DFT-r2SCAN run on C2 Ce2 Re1 (Pnma, orthorhombic) finished: average Bader volume of Ce = 19.5 Å^3, average Bader volume of Re = 20.7 Å^3, average Bader volume of C = 13.5 Å^3
r²SCAN+rVV10 run on C12H16CaN12O16Rb2 (C2/m, monoclinic) finished: average Bader volume of Rb = 25.9 Å^3, average Bader volume of Ca = 12.2 Å^3, average Bader volume of C = 3.9 Å^3, average Bader volume of O = 17.6 Å^3, average Bader volume of N = 13.0 Å^3, average Bader volume of H = 2.0 Å^3
DFT-r2SCAN run on monoclinic europium oxyhydroxide finished: average Bader volume of Eu = 15.2 Å^3, average Bader volume of O = 14.7 Å^3, average Bader volume of H = 2.8 Å^3
DFT-r2SCAN run on Au3 Pd3 Zr1 (P6_3/m, hexagonal) finished: average Bader volume of Zr = 12.4 Å^3, average Bader volume of Pd = 16.3 Å^3, average Bader volume of Au = 18.8 Å^3
DFT-r2SCAN run on As1 Sc3 Te2 (C2/c, monoclinic) finished: average Bader volume of Sc = 12.1 Å^3, average Bader volume of As = 32.2 Å^3, average Bader volume of Te = 37.2 Å^3
DFT-r2SCAN run on NdNi2Bi2 (P4/nmm) finished: average Bader volume of Nd = 21.9 Å^3, average Bader volume of Ni = 16.2 Å^3, average Bader volume of Bi = 26.8 Å^3
DFT-r2SCAN run on Ru2 Sc1 W1 (P4/mmm, tetragonal) finished: average Bader volume of Sc = 9.6 Å^3, average Bader volume of W = 14.6 Å^3, average Bader volume of Ru = 18.7 Å^3
DFT-r2SCAN run on Ge3 Hf2 N3 Ti4 (C2/c, monoclinic) finished: average Bader volume of Hf = 12.9 Å^3, average Bader volume of Ti = 9.5 Å^3, average Bader volume of Ge = 21.1 Å^3, average Bader volume of N = 11.7 Å^3
DFT-r2SCAN run on Au1 Cs3 Sn4 (Pmmn, orthorhombic) finished: average Bader volume of Cs = 43.7 Å^3, average Bader volume of Au = 33.9 Å^3, average Bader volume of Sn = 44.6 Å^3
DFT-r2SCAN run on AuCu3-type YTl3 (Pm-3m, cubic) finished: average Bader volume of Y = 18.0 Å^3, average Bader volume of Tl = 29.3 Å^3
DFT-r2SCAN run on MgCrPd14 (P4/mmm) finished: average Bader volume of Mg = 5.2 Å^3, average Bader volume of Cr = 10.6 Å^3, average Bader volume of Pd = 15.9 Å^3
r²SCAN+U run on Cu6 O8 Sn1 (Fm-3m, cubic) finished: average Bader volume of Cu = 13.9 Å^3, average Bader volume of Sn = 10.1 Å^3, average Bader volume of O = 11.7 Å^3
DFT-r2SCAN run on B2 In1 Pt7 (C222, orthorhombic) finished: average Bader volume of Pt = 17.1 Å^3, average Bader volume of In = 13.0 Å^3, average Bader volume of B = 5.7 Å^3
DFT-r2SCAN run on Ge1 Nb1 Rh2 (I4/mmm, tetragonal) finished: average Bader volume of Rh = 15.9 Å^3, average Bader volume of Nb = 12.5 Å^3, average Bader volume of Ge = 14.6 Å^3
DFT-r2SCAN run on B3 V1 (C2/m, monoclinic) finished: average Bader volume of V = 7.8 Å^3, average Bader volume of B = 7.7 Å^3
DFT-r2SCAN run on MoPd4Pt5 (P4/mmm) finished: average Bader volume of Mo = 12.4 Å^3, average Bader volume of Pd = 14.1 Å^3, average Bader volume of Pt = 16.4 Å^3
DFT-r2SCAN run on Co1 S1 Se1 (P2_13, cubic) finished: average Bader volume of Co = 10.4 Å^3, average Bader volume of Se = 18.7 Å^3, average Bader volume of S = 17.4 Å^3
DFT-r2SCAN run on LaRuCuGa2 (P4/nmm) finished: average Bader volume of La = 21.6 Å^3, average Bader volume of Ru = 19.6 Å^3, average Bader volume of Cu = 17.8 Å^3, average Bader volume of Ga = 17.2 Å^3
DFT-r2SCAN run on Au3 Co1 Sn6 (P2_1/c, monoclinic) finished: average Bader volume of Co = 14.2 Å^3, average Bader volume of Au = 24.6 Å^3, average Bader volume of Sn = 22.7 Å^3
DFT-r2SCAN run on Al1 Cu1 Pd4 (Cmmm, orthorhombic) finished: average Bader volume of Pd = 16.9 Å^3, average Bader volume of Cu = 10.7 Å^3, average Bader volume of Al = 5.7 Å^3
r²SCAN+rVV10 run on Cu1 Ge2 Te4 (P-42m, tetragonal) finished: average Bader volume of Cu = 16.7 Å^3, average Bader volume of Ge = 22.3 Å^3, average Bader volume of Te = 36.1 Å^3
DFT-r2SCAN run on In3 Mg13 (Amm2, orthorhombic) finished: average Bader volume of Mg = 17.2 Å^3, average Bader volume of In = 42.3 Å^3
DFT-r2SCAN run on At1 Ga1 O6 Ra1 (P312, trigonal) finished: average Bader volume of Ra = 30.3 Å^3, average Bader volume of Ga = 7.2 Å^3, average Bader volume of At = 11.6 Å^3, average Bader volume of O = 16.1 Å^3
DFT-r2SCAN run on Al3 Pt4 Sn1 Y2 (P-4m2, tetragonal) finished: average Bader volume of Y = 15.6 Å^3, average Bader volume of Pt = 29.3 Å^3, average Bader volume of Al = 7.0 Å^3, average Bader volume of Sn = 19.7 Å^3
DFT-r2SCAN run on yttrium trialuminide (YAl3) (P6_3/mmc, hexagonal) finished: average Bader volume of Y = 15.9 Å^3, average Bader volume of Al = 20.4 Å^3
DFT-r2SCAN run on C2 Co1 La1 (Amm2, orthorhombic) finished: average Bader volume of La = 19.4 Å^3, average Bader volume of Co = 13.0 Å^3, average Bader volume of C = 11.0 Å^3
r²SCAN+rVV10 run on Fr1 Pa1 Te3 (Pm-3m, cubic) finished: average Bader volume of Fr = 44.4 Å^3, average Bader volume of Pa = 21.9 Å^3, average Bader volume of Te = 47.2 Å^3
DFT-r2SCAN run on La6Au2S (P21/c) finished: average Bader volume of La = 31.4 Å^3, average Bader volume of Au = 38.7 Å^3, average Bader volume of S = 26.4 Å^3
DFT-r2SCAN run on Ni2 Sc1 Sn2 Ti1 (R3m, rhombohedral) finished: average Bader volume of Sc = 11.4 Å^3, average Bader volume of Ti = 11.4 Å^3, average Bader volume of Ni = 17.9 Å^3, average Bader volume of Sn = 25.3 Å^3
DFT-r2SCAN run on ZnIn2TiO6 (R3) finished: average Bader volume of Zn = 9.6 Å^3, average Bader volume of In = 11.8 Å^3, average Bader volume of Ti = 7.0 Å^3, average Bader volume of O = 12.6 Å^3
DFT-r2SCAN run on Ag1 Dy1 S4 Zr1 (Imma, orthorhombic) finished: average Bader volume of Ag = 23.0 Å^3, average Bader volume of Dy = 15.6 Å^3, average Bader volume of Zr = 12.6 Å^3, average Bader volume of S = 28.5 Å^3
DFT-r2SCAN run on Sc5Zr4 (I4/mmm) finished: average Bader volume of Sc = 17.2 Å^3, average Bader volume of Zr = 32.4 Å^3